Simulation summary

Sr₂FeAlO₆ in Fm-3m; r2SCAN+U; average Bader volume of Sr 14.4 Å3; average Bader volume of Fe 6.2 Å3; average Bader volume of Al 3.2 Å3; average Bader volume of O 11.6 Å3
SrLa₃Se₄ in Cmmm; r2SCAN+rVV10; principal EFG component V_zz at the Sr site 0.20 ×10²¹ V/m²; EFG asymmetry parameter η at the Sr site 0.09; abs(C_Q) for Sr 1.50 MHz; frequency of the uppermost Sr NQR line 0.251 MHz
Cu₃NbSe₃S in R3m; r²SCAN; conduction-band effective mass parallel to the ab plane 1.1 m0; electron effective mass along c 1.3 m0
Ga₅As₃S₃ in Pmm2; r²SCAN; average Bader volume of Ga 15.0 Å3; average Bader volume of As 28.2 Å3; average Bader volume of S 30.6 Å3